First-principles data

Substitutional Ti on the Hf site adjacent to an O self-interstitial in polar orthorhombic hafnium oxide in Pca2$_{1}$ was studied in HSE06, where its trap level E$_{t}$ − E$_{v}$ (3-/4-) equals 5.48 eV and its trap depth E$_{c}$ − E$_{t}$ (3-/4-) equals 0.60 eV.
Within DD-RSH-CAM, substitutional O on the N site in rock-salt aluminum nitride is found to have a trap level E$_{t}$ − E$_{v}$ (+/-) of 5.98 eV and a trap depth E$_{c}$ − E$_{t}$ (+/-) of 0.80 eV.